Calculated properties

According to r²SCAN, ZrPdSn [F-43m] has a polaronic hole mass of 0.81 m_e.

At the r2SCAN+rVV10 and r2SCAN level, 1T-zirconium disulfide shows a polaronic hole mass of 1.3 m_e.